compound	symmetry	case	theory	remark	result
BeCdSi2As4	I-4	-0.75% uniaxial strain along [001]	DFT (PBEsol)	without LO-TO splitting	ω_max(Γ) 478 cm⁻¹
Ca3LaY3O9	R3	-	DFT (PBEsol)	-	heat of formation -3.27 eV per atom
Sr2Ge4Sb3As	Cm	-	PET-OMAD-S (machine-learned potential)	-	atomic volume 26.4 Å³ per atom
Ti3Se5Te	P3m1	-	DFT-LDA	-	calculated electronic band gap 0.00 eV
Hf2ZrSeTe5	P3m1	-	DFT-LDA	-	heat of formation -0.93 eV per atom
Cu3Au-type MnNi3	-	-2% uniaxial strain along [001]	HSE06 hybrid DFT	without LO-TO splitting	ω_max(Γ) 296 cm⁻¹
Ba2MgCdAu4Zn4	C2/m	-	PET-OMat-S (machine-learned potential)	-	VRH shear modulus G 18.96 GPa; Young's modulus (Voigt–Reuss–Hill average) 50.95 GPa; polycrystalline Poisson's ratio ν (Hill average) 0.344; longitudinal sound velocity v_l (polycrystalline) 3.036 km s⁻¹; transverse sound velocity v_t of the polycrystalline aggregate 1.481 km s⁻¹; elastic Debye temperature θ_D 173.2 K
face-centered cubic platinum	-	+1% biaxial strain in the (110) plane	HSE06 hybrid DFT	-	D(E) averaged from about 0.2 eV below to about 0.2 eV above E_F 1.362 states/eV per atom; average v_F 5.153 10⁵ m/s; energy difference ΔE with respect to the unstrained lattice 0.734 meV atom⁻¹; average in-plane stress (tensile positive) 1.761 GPa